Simulation summary

Compound  Symmetry  Case  Functional  Result
tetragonal Ca3Y(100)  P4/nmm  9.4 Å slab  PBEsol  calculated band gap 0.00 eV
hexagonal CsBr(11-20)  P63/mmc  12.4 Å slab  HSE06  mean distance to the closest neighbouring atom 3.550 Å; slab thickness between the outermost nuclei 9.829 Å; shortest interatomic contact 3.444 Å
beta-ZnMoO4(110)  -  7.2 Å slab  TASK  valence band maximum below the vacuum level 8.20 eV
monoclinic CoRhNi6Cu6  Pm  -  PBEsol  total magnetic moment per atom 0.39 Bohr magnetons per atom